At the ωB97X-D3(BJ) level, gaseous SbH2(tBu)⁻ (doublet, anion of: (tert-butyl)dihydridoantimony) (remark: the ion is at best metastable) shows a highest Hirshfeld spin population on one terminal hydrogen atom bound to the central antimony of 0.13 and a Hirshfeld spin population on the tert-butyl ligand of 0.33.